{"formula": "(110)-oriented molybdenum with 7.2 × 10¹⁴ bromine atoms/cm² added to its bare surface", "case": "recoil ejection of Br from the surface, outermost surface Br, 3-fold coordinated to Mo, one run after a 3.983 eV kick straight out along the normal, lateral cell area 0.84 nm², 0 K", "xc": "r2SCAN molecular dynamics", "remark": "the fragment may still share charge with the slab where its flight was stopped", "maximum attractive force on the departing Br atom [eV/Å]": 1.70, "upward displacement of the Br atom at maximum force [angstrom]": 0.60, "ejection angle from the surface normal as the Br clears the surface [deg]": 12, "lateral KE of the ejected Br as it comes clear [eV]": 0.03, "slab kinetic energy at the moment of Br escape [eV]": 0.27, "displacement of the most displaced slab atom as the bromine atom clears the surface [angstrom]": 0.31}